DFT results

| Formula | Space group | System | Theory | Result |
|---|---|---|---|---|
| MoRuAl | P-6m2, hexagonal | - | LDA | volume per atom 14.1 Å3/atom |
| Mg2Pd | Fm-3m, cubic | - | CHGNet 0.3.0 (machine-learned potential) | lowest optical-branch frequency at the BZ center (negative for an imaginary mode) 127.9 cm⁻¹ |
| ordered HfSe1.8Te0.2 | P3m1, trigonal | +2% isotropic strain within the (0001) plane | rev-vdW-DF2 | volume per atom 26.1 Å3/atom |
| body-centered tetragonal elemental tin | I4/mmm, tetragonal | - | WC | density of states within about 0.2 eV of the Fermi energy 0.518 states/eV per atom; ⟨vF⟩ 15.41 10⁵ m/s |
| ScTaCoSi2 | C2/m, monoclinic | - | r2SCAN+rVV10 | density of states within about 0.2 eV of the Fermi energy 0.602 states/eV per atom |
| HfZrSn2As2 | P4mm, tetragonal | - | r²SCAN | volume per atom 21.6 Å3/atom |
| K2CdSnI6 | R3, rhombohedral | - | r²SCAN | CBM effective mass 0.36 m_e |
| Cu4As6N12O | I-43m, cubic | pressure: 3 GPa | PET-OMat-S (machine-learned potential) | volume per atom 12.9 Å3/atom |